Computed values

At the revPBE level, the indium sulfide InS (P6<sub>3</sub>mc) shows an average v<sub>F</sub> of 3.922 10⁵ m/s.
According to LDA, ordered Si<sub>0.125</sub>Ge<sub>0.875</sub> (Pmm2) (remark: doubtful: the gap is so narrow that the bands may be crossed or inverted) has a calculated VBM–CBM gap of 0.0 eV.